DFT results

Measurements on Ca2SiO4 (phase not stated) find a Young's modulus of 140 GPa.
Q: What does DFT (r2SCAN) give for x-Ca2SiO4 in #14?
A: The modulus of rigidity is 26 GPa and the Young's modulus E is 70 GPa.